DFT results

When Al(CH3)3Cl* → Al(CH3)2Cl* + CH3* on Ru(0001) is calculated with harmonic transition-state theory on optB88-vdW//rev-vdW-DF2 (remark: the same calculation in rev-vdW-DF2 missed its lab check on barriers; a bond is so stretched that an adsorbate may be little more than its pieces; the path may not begin at the reactant's pose; only an estimate, as no saddle converged; further bonds break past the saddle), the log₁₀ of the forward rate constant kf (s⁻¹) at 200 °C is 0.3, the log₁₀ of the forward rate constant kf (s⁻¹) at 300 °C is 2.6 and the log₁₀ of the forward rate constant kf (s⁻¹) at 400 °C is 4.2.

We ran harmonic transition-state theory on optB88-vdW//rev-vdW-DF2 on the reaction Al(N(CH3)2)(C2H5)* → Al(N(CH3)2)* + C2H5* on Al/Sc-terminated Al3Sc(111) (remark: the same calculation in rev-vdW-DF2 missed its lab check on barriers) and found that its log₁₀ of the forward rate constant kf (s⁻¹) at 200 °C is -0.8, its log₁₀ of the forward rate constant kf (s⁻¹) at 300 °C is 1.6, its log₁₀ of the forward rate constant kf (s⁻¹) at 400 °C is 3.4 and its log10 kb (s⁻¹ per site, unit coverages) at 300 °C is 6.6.

We ran PBE0-D3(BJ)//ωB97X-D3(BJ) on the dipolar dissociation (DD) channel e⁻ + CBr3 → Br⁻ + [CBr2]⁺ + e⁻ (gas phase) (remark: not checked against measurements) and found that its reaction threshold energy from thermochemistry at 0 K is 7.89 eV.

We ran transition-state theory on optB88-vdW//r²SCAN+rVV10 on the reaction [C6H5O]* + MoO2Cl2 → Cl* + [C6H5O]MoO2Cl at a full inhibitor layer of phenol (bound by phenol → C6H5O* + H*; 1.7 per nm²), less one molecule per cell, on amorphous Si3N4 with 4.3 NH2 and 4.3 NH per 100 Å² of surface (1.16 nm² cell, gas at 10 Pa) (remark: not checked against measurements; its edge-sharing tetrahedra may be unusually reactive; one patch of a glass that a learned potential made; the slab has a lower form; with estimated vibrations) and found that its log10(net TOF / s⁻¹) at 250 °C, without competing reactions is -7.2, its log10(net TOF / s⁻¹) at 400 °C, without competing reactions is -5.9 and its log10(net TOF / s⁻¹) at 550 °C, without competing reactions is -5.1.

When the production of OH⁻ plus GaCl by dissociative attachment of a free electron to vapor-phase GaCl(OH) is calculated with CCSD(T)//ωB97X-D3(BJ) (remark: not checked against measurements), the reaction threshold energy from thermochemistry at 0 K is 0.28 eV.

We ran LDA on Mg-doped monoclinic ZrO2 (P21/c) with Mg on 3.12% of cation sites and charge-compensating vacancies on 1.56% of O sites (clamped to the polar phase's (001) plane at +3% biaxial strain, in its own lowest orientation, one quasi-random Zr31MgO63 cell) (remark: not checked against measurements) and found that its smallest of the three pseudocubic lattice parameters is 5.066 angstrom, its median of the three pseudocubic lattice parameters is 5.165 angstrom and its largest pseudocubic lattice parameter is 5.359 angstrom.

When an N atom (bonded to 3 Si at 1.70 to 1.75 Å; 6.5 Å into the amorphous Si3N4 from the interface) in a stack of SiO2 on Si3N4 (model 2) is calculated with r²SCAN ΔSCF on HSE06 geometries (remark: atoms' shifts narrowly missed their lab check; one small model of the interface), the nitrogen 1s binding energy minus its average over the interior of the amorphous Si3N4 layer is 0.30 eV.

When gaseous Ir(NO) (name: nitrosyliridium) is calculated with PBE0-D3(BJ)//ωB97X-D3(BJ) (remark: not checked against measurements; the double hybrid and the other functionals disagree; includes a large, rough spin-orbit shift), the vertical ionisation energy (VIE) is 8.27 eV and the adiabatic IP is 8.15 eV.

When the surface reaction MoO2(CH3)Br(ads) + H(ads) → MoO2Br(ads) + CH4(ads) on Mo(111) is calculated with optB88-vdW//rev-vdW-DF2 (remark: the same calculation in rev-vdW-DF2 missed its lab check), the activation barrier from reactants adsorbed at infinite separation is 0.87 eV.

We ran r²SCAN+SOC on Sn5La2 [Cmmm] (r2SCAN structure, axes a < c < b) and found that its vF (Fermi-surface average) is 5.61 ×10⁵ m/s.

We ran r²SCAN+rVV10 with HSE06 band edges on Ti on the Mo site (Ti(Mo)) in 2H-MoTe2 (remark: less sure for a partly filled d or f shell; this method missed its lab check) and found that its (0/-) CTL above the VBM is 0.43 eV, its (0/-) CTL below the CBM is 0.76 eV, its (-/2-) CTL above the VBM is 0.73 eV and its (-/2-) CTL below the CBM is 0.46 eV.

We ran r²SCAN+rVV10 on wurtzite GaN with In on 33.3% of the cation sites ((0001) film at 0% biaxial strain, one quasi-random Ga32In16N48 cell, uniform polarization reversal through the layered hexagonal structure) and found that its average volume per cation in the transition-state structure is 24.77 Å^3, its c/a ratio at the transition state is 1.599 and its calculated VBM–CBM gap (at the transition state) is 1.60 eV.